Simulation summary

When Bi6Sb3AsSe4 [P1] is calculated with DFT (LDA), the DOS within ~0.4 eV of EF is 0.321 states/eV per atom.
We ran DFT-r2SCAN on the Ni3Al2 (100) surface [Fdd2] (8.4 Å film) and found that its computed band gap is 0.0 eV.
We ran GAM on the ScPt3Al2 (10-10) surface [P6_3/mmc] (11.1 Å film) and found that its workfunction is 4.2 eV.
When the PdAu2 (10-11) surface [R-3m] (13.5 Å film) is calculated with BEEF-vdW, the workfunction is 5.3 eV.
We ran r²SCAN+SOC on Ag substituting for Zn in Sc4Ir2PdZn [R-3m] (1 in 4) (remark: doubtful) and found that its energy of substitution is 0.3 eV.
When a neutral zinc-on-gallium antisite in Ir2ZnGa [P4/mmm] (32-atom cell, from the pure elements) is calculated with vdW-DF3-opt2 (remark: doubtful: it includes the strain energy of another functional's geometry), the defect formation energy is 0.6 eV.
When IrBiP [P2_1/c] is calculated with DFT-PBEsol, the G_VRH is 82.96 GPa, the E_VRH is 208.9 GPa, the Poisson's ratio νH in the Hill approximation is 0.259, the longitudinal wave velocity of the polycrystalline aggregate is 4.574 km s⁻¹, the S-wave velocity of the polycrystalline material is 2.608 km s⁻¹ and the θD^el is 320.0 K.
When H substituting for O (site 4 of 4) in BaPbZr2O6 [Cm] (1 in 18) is calculated with DFT-r2SCAN, the lattice parameter along the a axis is 5.926 angstrom, the unit-cell edge length b is 5.901 angstrom, the length of lattice vector c is 8.387 angstrom, the avg. dopant–NN distance (2 neighbors) is 2.261 angstrom and the relative change in mean atomic volume is -0.812 %.
We ran DFT-PBEsol on RaAg2SnS4 [I222] (remark: without LO-TO splitting) and found that its highest optical phonon frequency at Γ is 337 cm^-1.
When the LaAuS2 (001) surface [Pmma] (17.3 Å film) is calculated with r²SCAN+rVV10+SOC, the ionization potential is 4.5 eV.
We ran DFT-HSE06 on the (001) surface of LaNiAu2 [Cmcm] (7.5 Å film) (remark: doubtful: it includes the strain energy of another functional's geometry) and found that its γ_surf is 1.1 J/m².
When Mg7Sc [I4/mmm] is calculated with DFT-HSE06, the DOS within ~0.4 eV of EF is 0.439 states/eV per atom.
We ran PBEsol+DMFT on CrGe2F6 [P-1] and found that its largest screened d-shell local moment in the paramagnetic phase is 3.933 μB and its maximum equal-time d-shell moment is 3.957 μB.
We ran RS-DDH on tellurium incorporated on the selenium sublattice (site 1 of 2) in ordered PbS0.25Se0.75 [Cmmm] (1 in 12) and found that its computed largest energy gap near the Fermi level is 0.548 eV and its computed ε(lowest unoccupied) − ε(highest occupied) is 0.548 eV.
When Zr3V2C5 [R-3m] is calculated with DFT-r2SCAN (remark: doubtful: the cell's symmetry or starting geometry may have kept it from a lower structure), the DOS within ~0.4 eV of EF is 0.350 states/eV per atom.
When SnWMoSe5S [Cm] is calculated with rev-vdW-DF2, the V/N is 22 Å3/atom.